First-principles data

Calculations on AuCu3-type USn3 with r²SCAN yield a maximum atomic magnetic moment μ_max of 2.49 μB, a μ_0M_s of 0.00 T, an abs((N_↑ − N_↓)/(N_↑ + N_↓)) at EF of 0.00 % and an energy change from FM to the most stable non-FM ordering of -109 meV per magnetic atom. With the bands' velocities (r²SCAN, with PBEsol's spin-orbit correction), we obtain for monoclinic TaTeS [P21/m] an ωp (r2SCAN + SOC correction, if any) of 2.38 eV. Calculations on rhombohedral LiTaTeO6 [R3] with r²SCAN yield a theoretical energy band gap of 3.24 eV. Calculations on monoclinic Y2MoO6 with HSE06 yield a highest principal lattice thermal conductivity at 300 K from the Peierls–Boltzmann equation with the HSE06 hybrid functional of 3.24 W/m-K. Calculations on orthorhombic Mn2ScO5 [Cmcm] with r²SCAN, with independent particles yield an imaginary part of the film's refractive index at 193 nm of 1.26, a Re(ñ) of the film at 193 nm of 1.96 and an absorber thickness for OD = 3 at λ = 193 nm of 84 nm. Calculations on tetragonal MgNi4Zn8 [I4/mmm] with r²SCAN yield a spectral width of the hyperbolic region of 0.00 eV, a C* (CIE L*C*h) of 2, a lightness L* of 77, a red–green coordinate a* of 0.00, a b* color value (+ yellow, − blue) of 2 and a plasma energy (minimum over polarisation directions) of 4.85 eV. Calculations on monoclinic La3Cu2Ge4 [C2/m] with r²SCAN yield a r2SCAN plasma frequency of 2.69 eV, a r2SCAN resistivity of a square wire of width 8 nm at 300 K of 67.0 μΩ cm, a phonon contribution to the resistivity at 77 K (Ziman formula, r2SCAN meta-GGA) of 12.45 μΩ cm, a Drude momentum relaxation time at T = 300 K calculated with r²SCAN of 9.8 fs, a r2SCAN phonon-limited TCR at 300 K of 0.353 % per K and a resistivity ratio of the least conductive to the most conductive direction at the r2SCAN level of 4.25. With r²SCAN, we obtain for triclinic K2SnS3 [P-1] a theoretical energy band gap of 2.78 eV. With r²SCAN, we obtain for trigonal YIr2O6 [P-31m] a formation energy from the elements of -1.66 eV per atom. With AMSET without the carriers' screening of phonons (r²SCAN's bands fitted to HSE06's, with spin-orbit coupling), we obtain for BiScS3 [R3c] a relative contribution of polar optical phonons to electron scattering in the pure crystal at 300 K of 89 %, an AMSET n-type PF_best/PF_worst at 300 K and the optimal doping for the best axis of 2.0, a peak n-type thermoelectric power factor S²σ at 300 K along the most favorable axis, from AMSET of 4.0 μW/(cm K²), a σ (AMSET, ne = 10¹⁹ cm⁻³, T = 300 K) of 21 S/cm and an electron mobility at n = 10¹⁹ cm⁻³ and 300 K (AMSET) of 13 cm²/(V s). Calculations on monoclinic Ca2BN [C2/m] with r²SCAN yield an average volume per atom of 19.8 Å³ per atom. Calculations on the (10-1) face of monoclinic TaSb2 [C2/m] with r²SCAN yield a surface energy σ of 0.89 J/m^2.